First-principles data

Rh2 Ru1 Zr3 [#123], neutral Rh-on-Ru antisite defect, vs. pure elements, 24 atoms/cell
functional: PET-OMat-S (machine-learned potential)
E_form: -0.2 eV

BaGa3Al4 [P4/mmm], neutral Ga vacancy (5-fold site), 32-atom cell, from the pure elements
functional: DFT-HSE06
remark: doubtful: it includes the strain energy of another functional's geometry
E_form: 1.5 eV

In1 Nb4 Se4 Te4 [#216], neutral Nb-on-Se antisite defect, vs. pure elements, 52 atoms/cell
functional: DFT-PBEsol
remark: doubtful: the cells may differ in a second way, such as a distortion that only some of them made, so their differences needn't come from the stated change
E_form: 4.0 eV

Ba1 P2 Pt2 [#139], neutral Ba monovacancy, vs. pure elements, 25 atoms/cell
functional: PET-OMAD-S (machine-learned potential)
E_form: 3.9 eV

La2Cu3ZnAl4 [P-4m2], neutral Zn-on-Cu antisite (4-fold site), 30-atom cell, from the pure elements
functional: DFT-PBEsol
E_form: -0.3 eV

FePt6Ni5 [Cmmm], neutral Pt vacancy (next to 2 Fe, 6 Ni and 4 Pt), 36-atom cell, from the pure elements
functional: DFT-HSE06
remark: doubtful: it includes the strain energy of another functional's geometry
E_form: 1.8 eV

RbAsO2 [Pbcm], neutral As vacancy, 32-atom cell, from the pure elements
functional: AM05
remark: doubtful: it includes the strain energy of another functional's geometry
E_form: 5.3 eV

C5 Ti3 V2 [#12], neutral C monovacancy (site 2 of 3), vs. pure elements, 30 atoms/cell
functional: rev-vdW-DF2
remark: doubtful: it includes the strain energy of another functional's geometry
E_form: 0.3 eV

Ge3 Ni1 Pt4 Sr2 [#115], neutral native Sr interstitial, vs. pure elements, 30 atoms/cell
functional: vdW-DF
remark: doubtful: it includes the strain energy of another functional's geometry
E_form: 3.3 eV

In1 Sc1 Zn1 [#186], neutral native Zn interstitial, vs. pure elements, 36 atoms/cell
functional: DFT-PBEsol
E_form: 1.0 eV

Ag1 La1 Zn2 [#225], neutral La monovacancy, vs. pure elements, 32 atoms/cell
functional: DFT-HSE06
remark: doubtful: it includes the strain energy of another functional's geometry
E_form: 1.1 eV

HfGeO4 [I41/amd], neutral O vacancy, 36-atom cell, from the pure elements
functional: TM
remark: doubtful: it includes the strain energy of another functional's geometry
E_form: 3.8 eV

Ge1 Si2 Sn1 [#25], neutral Sn monovacancy (next to 2 Ge and 2 Sn), vs. pure elements, 32 atoms/cell
functional: DFT-HSE06
remark: doubtful: it includes the strain energy of another functional's geometry
E_form: 0.7 eV

Cu4 Rh1 Ti1 [#216], neutral Rh monovacancy, vs. pure elements, 24 atoms/cell
functional: SG4
E_form: 2.8 eV

Mo1 S4 Ta1 [#187], neutral Ta-on-Mo antisite defect, vs. pure elements, 24 atoms/cell
functional: r2SCAN+D3(BJ)
E_form: -0.7 eV

Pd5 Ti2 [#2], neutral Pd monovacancy (next to 8 Pd and 4 Ti), 28-atom supercell, Pd-rich conditions
functional: DFT-r2SCAN
E_form: 2.0 eV

Co4 Cu1 Ni1 [#174], neutral Cu monovacancy, vs. pure elements, 36 atoms/cell
functional: DFT-r2SCAN
E_form: 1.4 eV

Br4 In1 K2 Na1 [#10], neutral K monovacancy (site 2 of 2), vs. pure elements, 32 atoms/cell
functional: r2SCAN+D3(BJ)
E_form: 3.7 eV

AuSbS2 [P-1], neutral S vacancy (site 2 of 2), 32-atom cell, from the pure elements
functional: rVV10
E_form: 1.5 eV

As1 Cs1 Zn1 [#194], neutral F interstitial, vs. pure elements, 24 atoms/cell
functional: DFT-r2SCAN
E_form: -3.7 eV

Au2 In1 Ti3 [#123], neutral native In interstitial, vs. pure elements, 24 atoms/cell
functional: MACE-MPA-0 (machine-learned potential)
E_form: 3.7 eV

Al3 Cu4 Ga1 Y2 [#115], neutral Al-on-Y antisite defect, vs. pure elements, 30 atoms/cell
functional: PET-OMAD-S (machine-learned potential)
E_form: 2.8 eV

S1 Sb2 Sc3 [#164], neutral Sb monovacancy, vs. pure elements, 24 atoms/cell
functional: AM05
remark: doubtful: it includes the strain energy of another functional's geometry
E_form: 3.0 eV

Al5 As1 In1 N5 [#156], neutral N monovacancy (site 2 of 5), vs. pure elements, 36 atoms/cell
functional: SCAN
remark: doubtful: it includes the strain energy of another functional's geometry
E_form: 6.4 eV

K1 Nb1 O4 Rb2 [#121], neutral Rb-on-K antisite defect, vs. pure elements, 32 atoms/cell
functional: DFT-HSE06
remark: doubtful: it includes the strain energy of another functional's geometry
E_form: 0.1 eV

Co1 Ni2 Pt2 [#160], neutral Pt monovacancy (next to 3 Ni and 9 Pt), vs. pure elements, 35 atoms/cell
functional: r2SCAN+rVV10
remark: doubtful: it includes the strain energy of another functional's geometry
E_form: 1.4 eV

Al1 Rh2 Ta1 [#139], neutral Al monovacancy, vs. pure elements, 32 atoms/cell
functional: DFT-r2SCAN
E_form: 2.3 eV

Cu1 Pd5 Se8 [#119], neutral Se monovacancy (next to 4 Pd), vs. pure elements, 28 atoms/cell
functional: r2SCAN+D3(BJ)-ATM
remark: doubtful: it includes the strain energy of another functional's geometry
E_form: 1.6 eV

LiF [I4/mmm], neutral F vacancy, under -1.6% of biaxial strain in the (001) plane, 32-atom cell, F-rich
functional: SevenNet-0 (machine-learned potential)
E_form: 5.8 eV

As3 In8 Sb5 [#160], neutral Sb monovacancy (site 4 of 5), vs. pure elements, 48 atoms/cell
functional: DFT-r2SCAN
remark: doubtful
E_form: 2.4 eV

Al2 Hf2 Ni3 Pd1 [#115], neutral Ni-on-Hf antisite defect, vs. pure elements, 32 atoms/cell
functional: PET-OMat-S (machine-learned potential)
E_form: 1.6 eV

ZrPtSi2 [P21/m], neutral Si vacancy (8-fold site), 32-atom cell, from the pure elements
functional: DFT-PBEsol
E_form: 1.8 eV